Simulation summary

crystal	symmetry	case	theory	result
Pt2NiAl3	R3m	neutral missing platinum atom (next to 5 Al and 3 Ni), 24-atom host supercell	AM05	DOS within ~0.4 eV of E_F 0.549 states/eV per atom
V3W2Al	P4/mmm	neutral vanadium on the aluminum site, 24-atom host supercell	HSE	DOS within ~0.4 eV of E_F 0.652 states/eV per atom
tantalum disilicide	P3_112	-	HSE	DOS within ~0.4 eV of E_F 0.246 states/eV per atom
YRu2Zn2C	P4/mmm	chlorine dopant on a carbon site, on 1 of 4 sublattice sites	HSE	DOS within ~0.4 eV of E_F 0.295 states/eV per atom
Hf2Se3Te	C2/m	Sb substituting for Te, 1 in 4	optB88-vdW	DOS within ~0.4 eV of E_F 0.203 states/eV per atom
Ce2InGe2	P4/mbm	neutral missing indium atom, 30-atom host supercell	PBEsol+SOC	DOS within ~0.4 eV of E_F 3.140 states/eV per atom; net μ_spin per cell 7.866 μB; max. atomic spin moment m_s 0.580 μB; highest atom-resolved orbital moment m_L in absolute value 0.554 μB
LaCu6In6	C2/m	lead dopant on an indium site (site 2 of 3), on 1 of 12 sublattice sites	MS-B86bl	DOS within ~0.4 eV of E_F 0.285 states/eV per atom
Pd2AuZn3	P4/mmm	neutral gold on the palladium site, 24-atom host supercell	r2SCAN-L	DOS within ~0.4 eV of E_F 0.307 states/eV per atom